{"formula": "an O vacancy with added 2 H near the interface of amorphous HfO2 on monolayer WS2", "case": "1.1 Å into the amorphous HfO2 from interface 1", "xc": "HISS", "remark": "one site in one model; not checked against measurements", "passivation energy gain relative to 2 free H atoms (positive = bound), for charge +1 both with and without the added atoms [eV]": 4.15}
{"formula": "O vacancy with added 2 H near the interface of amorphous Al2O3 on ZnO(11-20)", "case": "0.5 Å into the amorphous Al2O3 from interface 1", "xc": "HSE", "remark": "one site in one model; a lower structure may be missing; not checked against measurements", "passivation energy gain relative to 2 free H atoms (positive = bound), for charge +2 both with and without the added atoms [eV]": 5.21, "energy gained on binding 2 isolated hydrogen atoms, Fermi level at mid-gap of ZnO [eV]": 5.21, "energy to remove 2 H atoms to the free-atom limit, Fermi level at the bottom of the ZnO conduction band [eV]": 5.21}